[HSE] TiSi₄C₅ (space group Imm2), N substituting for C (N_C) (next to 4 Si), 1 of 25 replaced: substitution energy = -0.70 eV
[GGA-PBEsol] RaB₂SnO₆ (space group R3̄), N substituting for O (N_O), 1 of 18 replaced: substitution energy = 4.85 eV
[r²SCAN] Zr₂Ti₂CuAg (space group P4mm): density of states within about 0.4 eV of the Fermi level = 0.839 states/eV per atom, shear modulus (Hill average) = 43.27 GPa, Young's modulus (Hill average) = 115.4 GPa, energy of mixing from ZrTiAg and ZrTiCu in the P4/nmm structure = 9.802 meV/atom, Poisson's ratio (Hill average) = 0.333, longitudinal speed of sound in a polycrystal = 5.034 km/s
[OFR2] MgSc2HfO6 (space group R3): computed widest gap near the Fermi level = 4.687 eV, computed gap between filled and empty levels = 4.687 eV
[r²SCAN+SOC] CaIn5O8 (space group F-43m), Zn substituting for In (4-fold site), 1 in 20 (remark: doubtful: the k-mesh, or the interpolation on it, may be too coarse): density of states within about 0.4 eV of the Fermi level = 0.080 states/eV per atom
[r²SCAN] SrSnO2 (space group Pmmn): hole mass (harmonic mean over directions) = 1.623 m_e
[HISS] MgSO₄(110) surface (space group I4₁/amd), slab thickness = 7.0 Å: electron affinity = 1.93 eV
[GGA-PBEsol] Sc₆Sn₂O (space group Fm3̄m): density of states within about 0.4 eV of the Fermi level = 1.127 states/eV per atom
[GGA-PBEsol] L-Mg₂NF(110) surface, slab thickness = 5.9 Å: electron affinity = 3.19 eV
[r²SCAN] Hf₄InTe₈ (space group R3̄m), neutral native Te interstitial (Teᵢ), pure-element reservoirs, 52-atom supercell: formation energy = 1.14 eV
[LAK] SrMg₁₁Pt (space group P1̄), neutral Sr on the Mg site (Sr_Mg) (next to 8 Mg and 2 Pt), pure-element reservoirs, 26-atom supercell (remark: doubtful: it includes the strain energy of another functional's geometry): formation energy = 1.58 eV
[HSE] Ba₂CN₂Br₂(010) surface (space group C2/m), slab thickness = 11.5 Å: computed band gap = 4.00 eV